DFT results

Crystal; Symmetry; Case; Method; Remark; Result
OH-terminated amorphous HfO2 (6.7 OH nm⁻²); -; "O atom (in ClOS; bonded to S, and to Hf of the surface) of reacted SOCl2 (split into ClO2S (with O from the slab, on Hf) and Cl (on Hf)), coverage = 0.84/nm2"; r2SCAN ΔSCF on r2SCAN+rVV10 geometries; "not checked against measurements; one small patch, and a learned potential made the glass; other products may be lower"; "O 1s core-level shift (CLS) from the line of O bound to S in gas-phase SOCl2 -2.75 eV; ΔBE_initial(O 1s) vs. O bonded to S in SOCl2(g) -1.44 eV; final-state component ΔE_final of the O 1s shift from O bonded to S in SOCl2 gas -1.31 eV"
amorphous-phase InGaZnO4; -; "O atom (bonded to 2 In and 2 Zn; 3.26 Å from the defect) at an O vacancy holding one H (charge -1; as H on metal; the missing O was bonded to 3 In and 1 Zn; nearest metals Zn at 1.5 Å, Zn at 1.7 Å, Zn at 1.8 Å, Zn at 2.4 Å and Zn at 3.2 Å)"; r²SCAN; "such values missed their lab check; a learned potential made the glass; metals trap two of the electrons, and in HSE06 such forms are almost never as stable as charge +1; includes a lasting rearrangement of the glass"; "¹⁷O quadrupole coupling constant (C_Q) -3.10 MHz; quadrupolar asymmetry parameter η_Q 0.76"
Mo(110), with half a layer of O in threefold hollows (2×1); -; "surface Mo atom (bonded to 2 O and 10 Mo, and to C of the adsorbate; 1.1 Å below the adsorbate-free surface's top heavy atom) beside intact adsorbed (benzene)(1,3-cyclohexadiene)ruthenium, coverage 0.89 per nm²"; RPBE ΔSCF on r2SCAN+rVV10 geometries; "its lab check passed, but had no case like this; partly dissociated, with a bond stretched by over 18%; at best metastable, as a reacted form is lower"; "Mo 3d5/2 core-electron binding energy (CEBE) from E_F on a scale anchored to one measured line 228.31 eV; Mo 3d5/2 core-level shift with respect to the substrate line 0.41 eV"
amorphous Al2O3 surface with an OH density of 7.2 nm⁻²; -; "reaction O-[C4H12NSi]* + MoO2Br2 → O-MoOBr2(O[C4H12NSi])* at a full inhibitor layer of bis(dimethylamino)dimethylsilane (bound by SiMe2(NMe2)2 + H* → SiC4H12N* + C2H7N; 1.8 per nm²), 1.11 nm² of surface per supercell"; optB88-vdW//r2SCAN+rVV10; "not checked against measurements; from a constrained structure, not a true saddle; one patch of a glass that a learned potential made; the slab has a lower form"; "apparent activation energy relative to the separated reactants 1.05 eV; transition-state energy relative to the adsorbed state 2.30 eV"
gaseous MnI(CO)3; -; name: tricarbonyliodomanganese; PBE0-D3(BJ)//ωB97X-D3(BJ); "not checked against measurements; a ground state's spin is unsure; probably a little low, as the bonds to iodine come out too short"; electron affinity (vertical) 2.01 eV
diamond cubic silicon; Fd-3m, no. 227; nitrogen-carbon pair (N_{Si}–C_{i}), in the q = +1 charge state; r²SCAN; "such values missed their lab check; one k-point can split like atoms by about 0.3 eV; the frozen core may make Si's shifts 10 to 20% too large"; "initial-state ΔE_B(Si 2p) w.r.t. perfect crystal (one atom at r = 3.8 Å from defect center, higher-valued of 2 site types at this r) 0.53 eV; initial-state ΔBE(Si 2p) vs. defect-free crystal (single atom at r = 4.7 Å from defect center) 0.27 eV; Si 2p binding-energy shift from the defect-free crystal in the initial-state approximation (average of 2 atoms 4.8 Å from the defect center) 0.16 eV; Si 2p binding-energy shift from the defect-free crystal in the initial-state approximation (average of 2 atoms 5.0 Å from the defect center) 0.23 eV"
cobalt; P63/mmc, no. 194; brittle cleavage along a (0001) sheet of Mg solutes occupying Co lattice sites, magnesium sheet concentration 4.78/nm², equivalent to 1 in every 4 primitive planar cells, neutral supercell, split at an interlayer distance of 1.98 Å; r2SCAN+rVV10 on rescaled PBEsol geometries; not checked against measurements; ideal work of separation to form two relaxed surfaces 3.80 J m-2
interstitial O near the a-HfO2/a-In3GaZn2O8 interface; -; charge-dependent bonding (+2: 3 Hf + 1 O, -2: 3 Hf), 2.8 Å within a-HfO2 from interface 1; r²SCAN; "one site in one model; includes a wider rearrangement of the stack; the defect moves or rebonds away from this site; the same calculation in HSE06 missed its lab check"; U_eff = E(q+1) + E(q−1) − 2E(q) at q = -1 -0.18 eV
non-crystalline In–Ga–Zn oxide with [In]:[Ga]:[Zn] = 5:1:6; -; "O atom (bonded to 2 In and 1 Ga; 3.88 Å from the defect) at an O vacancy (charge 0; the missing O was bonded to 1 In, 1 Ga and 1 Zn; nearest metals Ga at 1.5 Å, Zn at 1.7 Å, In at 2.4 Å, Zn at 3.2 Å and In at 3.7 Å)"; r²SCAN; "such values missed their lab check; a learned potential made the glass"; "¹⁷O quadrupole coupling constant (C_Q) 4.79 MHz; quadrupolar asymmetry parameter η_Q 0.49"
amorphous SiO2 with 4.1 OH per nm²; -; "tricarbonyl(trimethylenemethane)ruthenium adsorbed on a full inhibitor layer of benzotriazole (bound by benzotriazole + OH* → C6H4N3* + H2O; 2.1 per nm²), less one molecule per cell,, 1.45 nm² cell"; optB88-vdW//r2SCAN+rVV10; "not checked against measurements; one patch of a glass that a learned potential made; the reference layer relaxed to a lower form; the slab has a lower form"; adsorption energy of the intact molecule, negative when bound -0.95 eV
SnO2 (P42/mnm) with a substitutional bromine concentration of 1.1×10²¹ cm⁻³ (2.08% of the oxygen positions); -; periodic array of neutral dopants, at the undoped r2SCAN lattice, site symmetry m, no spin-orbit coupling; HSE06 on r2SCAN geometries; "not checked against measurements; another form is close in energy, and other methods may prefer it"; "zone-folding-corrected Fermi velocity ratio v_F(doped)/v_F(undoped band) 1.02; spectral weight retained by the unfolded band at E_F 95 %; relative Br weight in the band's Fermi-surface states 1.7 %; projected weight of the undoped band on the atom to be replaced, at the Fermi surface 0.9 %"
clean Pt(111) surface; -; "reaction Ru(tmm)(CO)3 → Ru(tmm)(CO)2* + CO* (Ru(tmm)(CO)3 = tricarbonyl(trimethylenemethane)ruthenium) at a full inhibitor layer of trimethoxy(propyl)silane (bound by Si(nPr)(OMe)3 → SiC6H15O3* + ½ H2; 1.8 per nm²), less one molecule per cell,, supercell area 1.67 nm², p_gas = 10 Pa"; transition-state theory on rev-vdW-DF2//r2SCAN+rVV10; "not checked against measurements; the product can fall back, so it assumes a further step that takes 1 s; with estimated vibrations"; "log10 of net reaction events per site per second at 150 °C, disregarding competing reactions -0.3; log10 of net reaction events per site per second at 250 °C, disregarding competing reactions 0.0; log10 of net reaction events per site per second at 350 °C, disregarding competing reactions 0.3"
SiGe (F-43m) with Bi on 3.12% of the Si sites (7.3×10²⁰ cm⁻³); -; ordered alloy, periodic array of neutral dopants, at the undoped r2SCAN lattice, no spin-orbit coupling; LAK on r2SCAN geometries; not checked against measurements; M_rms·V_cell for dopant scattering of electrons (q = 0.57 Å⁻¹, states 0.04 eV from E_c) 52 eV Å³
non-crystalline In–Ga–Zn oxide with [In]:[Ga]:[Zn] = 1:2:1; -; "O atom (bonded to 1 In, 2 Ga and 1 Zn; 2.48 Å from the defect) at an O vacancy holding one H (charge +1; as H on metal; the missing O was bonded to 1 Ga and 3 Zn; nearest metals Zn at 1.7 Å, Zn at 1.9 Å, Zn at 2.1 Å, Ga at 2.7 Å and In at 3.5 Å)"; r²SCAN; "not checked against measurements; a learned potential made the glass; without the cell's charged background, about 0.2 eV higher per unit of positive charge; with the core hole its sign may differ"; "O 1s XPS binding energy shift (initial-state approximation) referenced to the mean of all O sites in the defect-free film 0.24 eV; ΔE_B(O 1s, initial state) with respect to the same site in the defect-free cell 0.64 eV"
gaseous GeOCl; -; name: chlorooxogermanium; ωB97M-V without VV10//ωB97X-D3(BJ); -; μ_tot 2.61 D
amorphous gallium-zinc oxide (2:1 Ga:Zn); -; "O atom (neighbours Ga at 1.89 Å (which has 4 O), Ga at 1.91 Å (4 O), Ga at 1.96 Å (4 O); 1.65 Å from the defect) at an O vacancy (charge +1; the missing O was bonded to 3 Ga; nearest metals Ga at 1.6 Å, Ga at 1.8 Å, Ga at 1.9 Å, Ga at 3.3 Å and Zn at 3.5 Å)"; LAK on r2SCAN geometries; "a learned potential made the glass; it may ionize in a larger cell; this form is never the stable one in HSE06"; "integrated s spin density within the atom's PAW sphere 0.015 electrons; p-orbital spin population in the atom's PAW sphere 0.048 electrons"
silicon carbide; P63mc, no. 186; gallium on the silicon sublattice at the Si core of a basal 30° Shockley partial, 4H polytype, Burgers vector 1/3⟨1-100⟩, line along ⟨11-20⟩, glide plane (0001), core structure: glide set, with its core atoms paired along the line, one defect per 12.3 Å of line; r²SCAN; this method missed its lab check in Si; "binding energy to the dislocation (positive = attractive) at a Fermi level 0.44 eV above the VBM 1.67 eV; binding energy to the dislocation (positive = attractive) at a Fermi level 2.44 eV above the VBM 0.31 eV"
oxygen vacancy near the a-HfO2/a-SiO2 interface; -; 0.6 Å into the amorphous HfO2 from interface 2, total charge +1, reaction: H in the O vacancy → the vacancy + H on a nearby anion; HSE06; "one path at one site in one model; an end point may not be fully relaxed; more than one step, with one saddle converged; the path dips below its start; not checked against measurements"; forward energy barrier 1.92 eV
bare C54-phase TiSi2(001); -; "tricarbonyl(trimethylenemethane)ruthenium adsorbed on a full inhibitor layer of trimethoxy(propyl)silane (bound by Si(nPr)(OMe)3 → SiC5H13O2* + CH3O*; 1.3 per nm²), less one molecule per cell,, 1.57 nm² of surface per supercell"; transition-state theory on r2SCAN+rVV10; "not checked against measurements; the slab has a lower form; with estimated vibrations"; "molecular desorption activation energy from the local Arrhenius slope at 250 °C 3.22 eV; log10 of the frequency factor for molecular desorption in s⁻¹ at 250 °C 19.2; log10 of the molecular desorption rate constant in s⁻¹ at 150 °C -19.2; log10 of the molecular desorption rate constant in s⁻¹ at 250 °C -11.8; log10 of the molecular desorption rate constant in s⁻¹ at 350 °C -6.9"
Ta6Zn7; R-3m; r2SCAN structure; r2SCAN with spin–orbit coupling; -; "ρλ along the a axis at constant λ 41.0 ×10⁻¹⁶ Ω m²; c-axis ρ₀λ figure of merit in the constant-mean-free-path approximation 23.3 ×10⁻¹⁶ Ω m²; resistivity-mean free path product ρλ in the constant-λ approximation (from the orientationally averaged conductivity) 32.7 ×10⁻¹⁶ Ω m²"
tungsten; Im-3m, no. 229; [100] tensile deformation with full transverse and shear relaxation; PBEsol; not checked against measurements; nominal tensile strain at the stress maximum 15 %
reaction Ru(C2H5)Cp(CO)2* → Ru(C2H4)Cp(CO)2* + H* on Ru(0001) precovered with 7.5 H per nm²; -; slab area 1.59 × 10⁻¹⁴ cm² per cell; harmonic transition-state theory on r2SCAN+rVV10//rev-vdW-DF2; "the same calculation in rev-vdW-DF2 missed its lab check on clean surfaces' barriers; may be too fast, as any rise to the separated fragments isn't counted"; "base-10 logarithm of the forward reaction rate constant in s⁻¹ at 200 °C 7.2; base-10 logarithm of the forward reaction rate constant in s⁻¹ at 300 °C 8.2; base-10 logarithm of the forward reaction rate constant in s⁻¹ at 400 °C 8.9; log10 γ (reaction probability per gas-phase collision with the surface, no blocking by the layer, 300 °C) 0.0"
non-crystalline In–Ga–Zn oxide with [In]:[Ga]:[Zn] = 2:1:3; -; In atom (bonded to 6 O at 2.10 to 2.30 Å), pristine, quenched model 1; HSE06 on r2SCAN geometries; "such values missed their lab check, which had only other elements; a learned potential made the glass"; nuclear quadrupole interaction constant C_Q(¹¹⁵In) -228 MHz
Ti in place of one Ni atom 0.2 Å below the Al/Ni-terminated NiAl(110) surface; -; -; rev-vdW-DF2; this method missed its lab check on pure metals; "Ti_Ni defect formation energy (μ_Ti from solid Ti, μ_Ni from ferromagnetic bulk Ni) 1.08 eV; seg. energy (ref. like site at depth 4.2 Å, negative favors this site) -0.54 eV"
CH2C(O)CHC(CH2)O adsorbed on Sc/Si-terminated ScSi(010) (axes c < a < b); -; -; rev-vdW-DF2; -; "nearest surface Sc distance from adsorbate C 2.47 angstrom; nearest surface Sc distance from adsorbate O 2.00 angstrom; largest C-C bond length inside the adsorbate 1.45 angstrom; intra-adsorbate C–O bond length 1.33 angstrom"
reaction 1/2 [IrCl3]2(g) + 3/2 SiH(CH3)3(g) → Ir(s) + 3/2 SiCl(CH3)3(g) + 3/2 HCl(g); -; -; optB88-vdW//rev-vdW-DF2; this method missed its lab check, putting depositions too far uphill; "electronic energy of reaction -3.27 eV; Gibbs free energy of reaction at 200 °C and 1 bar partial pressure of each gas -3.86 eV; Gibbs free energy of reaction at 300 °C and 1 bar partial pressure of each gas -3.97 eV; Gibbs free energy of reaction at 400 °C and 1 bar partial pressure of each gas -4.09 eV"
interstitial H near the a-Al2O3/a-InGaZnO4 interface; -; d = 5.2 Å from interface 2 into a-Al2O3, bonding: 1 O (q = +1), 1 Al (q = -1); HSE06; "one site in one model; a metastable level; this method missed its lab check"; "ε(0/-1) − E_VBM, a-InGaZnO4 1.92 eV; energy from the 0/-1 transition level up to the amorphous InGaZnO4 CBM 0.71 eV; ε(0/-1) − E_VBM, a-Al2O3 1.60 eV; energy from the 0/-1 transition level up to the amorphous Al2O3 CBM 3.84 eV"
reaction IrOBr3(g) + e⁻ → IrBr3⁺(g) + O⁻(g) + e⁻; -; -; PBE0-D3(BJ)//ωB97X-D3(BJ); "not checked against measurements; a ground state's spin is unsure"; thermochemical threshold at 0 K 11.54 eV
gas-phase dissociative ionization e⁻ + Ni(C2Me2)(CO)3 → Ni(C2Me2)(CO)2⁺ + CO + 2 e⁻; -; C2Me2: 2-butyne; PBE0-D3(BJ)//ωB97X-D3(BJ); "not checked against measurements; the double hybrid and the other functionals disagree"; thermochemical threshold at 0 K 7.65 eV
tetragonal rutile tin dioxide; -; tin-site silicon (SiSn), BTE-RTA at 300 K, neutral defect density of 1e20 cm^-3; r2SCAN + T-matrix and Boltzmann transport; this method missed its lab check; "phonon frequency at 50% cumulative lattice thermal conductivity 2.7 THz; phonon mean free path Λ corresponding to a normalized cumulative thermal conductivity of 50% 88 nm"
non-crystalline In–Ga–Zn oxide with [In]:[Ga]:[Zn] = 3:1:1; -; "O atom (bonded to 2 In and 1 Zn; 3.16 Å from the defect) at interstitial H (charge +1; as a hydroxyl; nearest metals In at 2.4 Å, In at 2.5 Å, In at 2.6 Å, Ga at 3.1 Å and In at 3.1 Å)"; r²SCAN; "not checked against measurements; a learned potential made the glass; without the cell's charged background, about 0.2 eV higher per unit of positive charge; with the core hole its sign may differ"; "O 1s XPS binding energy shift (initial-state approximation) referenced to the mean of all O sites in the defect-free film 0.08 eV; ΔE_B(O 1s, initial state) with respect to the same site in the defect-free cell 0.04 eV"
Be-doped rutile TiO2 with 1 Be replacing Ti and 1 O vacancy per 12 formula units; -; most stable ordering identified (P1), optimized at zero stress, undistorted rutile axes labeled so that a ≤ b; PBEsol on r2SCAN+rVV10 geometries; this method missed its lab check; "ion-clamped dielectric constant in the a direction 6.39; electronic dielectric constant ε_∞ along b 6.34; ε_∞ along c 7.52"